Simulation summary

| formula | case | theory | calculated direct band gap [eV] | lab value |
|---|---|---|---|---|
| bismite (bismuth trioxide) | structure relaxed at the r²SCAN level | G0W0@HSE06 | 4.05 | Bi2O3 (β, tetragonal, P-421c): band gap 2.58 eV |